Simulation summary

We ran r²SCAN ΔSCF on r²SCAN+rVV10 geometries on a Cl atom (bonded to 3 Ru of the surface; one of 2 alike) of reacted WCl6 (split into Cl4W (on O and Ru) and 2 × Cl (on Ru)) on (2×2)-O/Ru(0001) (0.25 ML, hcp hollow) (adsorption density 0.99 nm⁻²) (remark: not checked against measurements; other products may be lower) and found that its ΔBE(Cl 2p3/2) vs. Cl bonded to W in WCl6(g) (adsorbate-free surface work function Φ added) is -2.14 eV, its Cl 2p3/2 BE shift, initial-state part (adsorbate-free surface WF added, reference: Cl bonded to W in gas-phase WCl6) is 0.30 eV and its electronic relaxation part of the work-function-corrected chlorine 2p3/2 XPS shift vs. Cl attached to W in WCl6 vapour (Φ of the adsorbate-free surface added) is -2.44 eV.
When a Cl atom (bonded to Si, and to Ir of the surface) of intact adsorbed SiH3Cl on Ir(111), with a quarter layer of O in fcc hollows (2×2) (coverage 0.98 per nm²) is calculated with r²SCAN ΔSCF on r²SCAN+rVV10 geometries (remark: not checked against measurements; at best metastable, as a reacted form is lower), the ΔBE(Cl 2p3/2) vs. Cl bonded to Si in SiH3Cl(g) (adsorbate-free surface work function Φ added) is -0.93 eV, the Cl 2p3/2 BE shift, initial-state part (adsorbate-free surface WF added, reference: Cl bonded to Si in gas-phase SiH3Cl) is 1.87 eV and the electronic relaxation part of the work-function-corrected chlorine 2p3/2 XPS shift vs. Cl attached to Si in SiH3Cl vapour (Φ of the adsorbate-free surface added) is -2.80 eV.
When a Cl atom (bonded to Si; one of 2 alike) of intact adsorbed SiHCl3 on amorphous Al2O3 with 7.2 F atoms/nm² (adsorption density 0.90 nm⁻²) is calculated with r²SCAN ΔSCF on r²SCAN+rVV10 geometries (remark: not checked against measurements; one small patch, and a learned potential made the glass; the surface is metastable, as it has a lower form; at best metastable, as a reacted form is lower), the chemical shift ΔEb of the chlorine 2p3/2 binding energy relative to chlorine bonded to silicon in SiHCl3 vapour is -0.04 eV, the Cl 2p3/2 binding-energy shift excluding final-state relaxation, relative to Cl bound to Si in gaseous SiHCl3 is 0.79 eV and the final-state contribution to the Cl 2p3/2 core-level shift relative to Cl bonded to Si in gas-phase SiHCl3 is -0.83 eV.
When a Cl atom (bonded to 3 Mo of the surface) of reacted SiH3Cl (split into SiH2 (on Mo), H (on Mo) and Cl (on Mo)) on uncovered (110) face of molybdenum (adsorption density 0.89 nm⁻²) is calculated with RPBE ΔSCF on r²SCAN+rVV10 geometries (remark: not checked against measurements; other products may be lower), the ΔBE(Cl 2p3/2) vs. Cl bonded to Si in SiH3Cl(g) (adsorbate-free surface work function Φ added) is -2.37 eV.
When a Cl atom (bonded to Zr, and to W of the surface; one of 3 alike) of intact adsorbed ZrCl4 on bare W(110) (coverage 0.88 per nm²) is calculated with RPBE ΔSCF on r²SCAN+rVV10 geometries (remark: not checked against measurements; partly dissociated, with a bond stretched by over 18%), the ΔBE(Cl 2p3/2) vs. Cl bonded to Zr in ZrCl4(g) (adsorbate-free surface work function Φ added) is -2.26 eV.
When a Cl atom (bonded to Si, and to Si of the surface) of intact adsorbed SiCl4 on bare β-Si3N4 (10-10) surface (adsorption density 0.76 nm⁻²) is calculated with PBEsol ΔSCF on r²SCAN+rVV10 geometries (remark: not checked against measurements; at best metastable, as a reacted form is lower), the chemical shift ΔEb of the chlorine 2p3/2 binding energy relative to chlorine bonded to silicon in SiCl4 vapour is 0.51 eV.
When a Cl atom (bonded to Mo, and to 2 Cu of the surface) of intact adsorbed MoO2Cl2 on uncovered (100) face of copper (adsorption density 0.99 nm⁻²) is calculated with r²SCAN ΔSCF on r²SCAN+rVV10 geometries (remark: not checked against measurements; at best metastable, as a reacted form is lower), the ΔBE(Cl 2p3/2) vs. Cl bonded to Mo in MoO2Cl2(g) (adsorbate-free surface work function Φ added) is -3.55 eV, the Cl 2p3/2 BE shift, initial-state part (adsorbate-free surface WF added, reference: Cl bonded to Mo in gas-phase MoO2Cl2) is -0.71 eV and the electronic relaxation part of the work-function-corrected chlorine 2p3/2 XPS shift vs. Cl attached to Mo in MoO2Cl2 vapour (Φ of the adsorbate-free surface added) is -2.84 eV.
We ran PBEsol ΔSCF on r²SCAN+rVV10 geometries on a Cl atom (bonded to Al; accepting 3 H bonds from N; one of 2 alike) of intact adsorbed AlCl3 on AlN(10-10), with one NH2 on each top Al and one H on each top N (coverage 1.08 per nm²) (remark: not checked against measurements) and found that its chemical shift ΔEb of the chlorine 2p3/2 binding energy relative to chlorine bonded to aluminum in AlCl3 vapour is -4.22 eV.
We ran r²SCAN ΔSCF on r²SCAN+rVV10 geometries on a Cl atom (in Cl3Mo; bonded to Mo) of reacted MoCl5 (split into Cl3Mo (on Si) and 2 × Cl (on Si)) on p(2×2) asymmetric-dimer reconstruction of clean Si(100) (adsorption density 0.85 nm⁻²) (remark: not checked against measurements; other products may be lower) and found that its chemical shift ΔEb of the chlorine 2p3/2 binding energy relative to chlorine bonded to hydrogen in HCl vapour is -4.46 eV, its Cl 2p3/2 binding-energy shift excluding final-state relaxation, relative to Cl bound to H in gaseous HCl is -0.69 eV and its final-state contribution to the Cl 2p3/2 core-level shift relative to Cl bonded to H in gas-phase HCl is -3.77 eV.
We ran HSE06 ΔSCF on r²SCAN+rVV10 geometries on a Cl atom (bonded to Ti of the surface) of the adsorbed product of the step TiCl4 → TiCl3* + Cl* on clean rutile-TiO2(110) slab (adsorption density 0.87 nm⁻²) (remark: not checked against measurements; the product may have lower forms) and found that its chemical shift ΔEb of the chlorine 2p3/2 binding energy relative to chlorine bonded to titanium in TiCl4 vapour is -2.04 eV.
We ran RPBE ΔSCF on r²SCAN+rVV10 geometries on a Cl atom (in Cl2Ti; bonded to Ti, and to Ti of the surface; one of 2 alike) of the adsorbed product of the step TiCl3* → TiCl2* + Cl* (earlier: TiCl4 dissociates at its bond to Cl) on bare TiN(100) (coverage 0.86 per nm²) (remark: not checked against measurements; the product may have lower forms) and found that its ΔBE(Cl 2p3/2) vs. Cl bonded to Ti in TiCl4(g) (adsorbate-free surface work function Φ added) is -3.91 eV.
When a Cl atom (bonded to Ti, and to Hf of the surface) of intact adsorbed TiCl4 on amorphous HfO2 with 6.7 F per nm² (coverage 0.84 per nm²) is calculated with PBEsol ΔSCF on r²SCAN+rVV10 geometries (remark: not checked against measurements; one small patch, and a learned potential made the glass; the surface is metastable, as it has a lower form; a bond of the surface opens), the chemical shift ΔEb of the chlorine 2p3/2 binding energy relative to chlorine bonded to titanium in TiCl4 vapour is -1.73 eV.